DFT-PBEsol predicts that CoFe [No. 11] has a d$_{min}$(Co–any atom) of 2.402 Å. PBE+U gives LiYVO$_4$ [No. 129] a V/N of 12 Å^3/atom. DFT-r2SCAN gives ordered Sn$_{0.4}$Ge$_{0.2}$Si$_{0.4}$ [No. 44] an electronic DOS in a window of about ±0.2 eV centered on the Fermi energy of 0.037 states/eV per atom. DFT-PBEsol predicts that ZrNb$_2$CN$_2$ [No. 139] ((110) in-plane biaxial strain of -1.5%) has a lattice parameter along the a axis of 3.156 Å, a length of lattice vector c of 13.12 Å, a density ρ of 8.057 g/cm3, an avg. NN distance r$_{NN}$ of 2.169 Å, a shortest N–neighbor distance in the first coordination shell of 2.193 Å and a distance from N to its farthest first-shell neighbor of 2.257 Å. DFT-PBEsol predicts that In$_2$GaAl$_3$N$_6$ [No. 8] has a V/N of 12 Å^3/atom. rSCAN predicts that ordered CuGa$_{0.5}$Al$_{0.5}$O$_2$ [No. 164] has a calculated smallest valence-to-conduction band gap at the same k-point of 2.635 eV. rigid-ion Morse (force field) predicts that ordered Mg$_{0.25}$Zn$_{0.75}$O [No. 121] ((001) in-plane biaxial strain of +0.75%) has a V/N of 12 Å^3/atom. PET-MAD-S 1.6+D3(BJ) (machine-learned potential) gives a sheet of SnSSe an in-plane ⟨Y$_{2D}$⟩ of 62.76 N/m. HSEsol gives CdPtF$_6$ [No. 148] a calculated band gap of 4.1 eV. DFT-PBE gives thortveitite-type In$_2$Si$_2$O$_7$ ((100) plane strained biaxially by +2.25%, remaining dimensions unchanged) a strain energy of 11.65 meV atom⁻¹ and an average in-plane stress (σ$_{xx}$ + σ$_{yy}$)/2 (tensile > 0) of 6.807 GPa. MACE-MPA-0 (machine-learned potential) predicts that B2NP [P-4m2] (remark: doubtful: it relaxed to a cell whose proportions differ from the given one's by over 8%) has a single-crystal elastic constant C44 of 133.8 GPa, a ν$_{VRH}$ of 0.272, an empirically predicted hardness H$_V$ of 13.50 GPa, a longitudinal sound velocity v$_l$ (polycrystalline) of 9.544 km/s, a polycrystalline shear wave velocity of 5.339 km/s and a Debye temperature Θ$_D$ from the average sound velocity of 856.6 K. DFT-PBE predicts that Ta2WCN2 [Amm2] (+3% uniaxial deformation along [010]) has a V/N of 12 Å^3/atom.